[PBEsol] clean Si(001)-2×1, band of the antisymmetric Si-H stretch of SiH3 bonded to Sn (one mode per cell) at the reacting site after the step SiH4(g) → SiH3* + H* (at the two atoms of one dimer (bare Si and bare Sn)), 2.4 nm² cell (remark: not checked against measurements; the product may have lower forms): infrared intensity I_⊥ (per cell, field perpendicular to the surface plane) = 0.1 km/mol
[PBEsol] α-cristobalite SiO2(101) with 4.9 single silanols per nm², band of the bend of OH bonded to Si (the 3rd highest in wavenumber of 3 such; 2 modes per cell) at the reacting site after the step Hf-O-H* + ZrCl4 → Hf-O-ZrCl3* + HCl (earlier: HfCl4 binds at O-H and loses Cl as HCl, then H2O replaces the grafted group's Cl with OH, releasing HCl (three times)), 1.6 nm² cell (remark: not checked against measurements; the product may have lower forms; less sure, as it couples to atoms that were held): infrared intensity I_⊥ (per cell, field perpendicular to the surface plane) = 67 km/mol